compound, case, theory, remark, slab kinetic energy at 23 fs [eV], slab kinetic energy at 28.7 fs [eV], slab kinetic energy at 40.7 fs [eV], slab kinetic energy at 61.7 fs [eV], slab kinetic energy at 80.5 fs [eV], slab kinetic energy at 92.2 fs [eV]
monolayer of WSe2, "one impact of a neutral 50 eV Ar atom, incident along the normal, aimed at a point 0.1 Å from the middle of the widest gap between the top atoms, on a line that passes 1.81 Å from Se at the top and 1.94 Å from Se at the top, slab at 0 K, depths below the host's highest atom, negative above it", r²SCAN molecular dynamics, "one trajectory, not a mean", 1.75, 4.54, 6.49, 12.24, 9.88, 7.33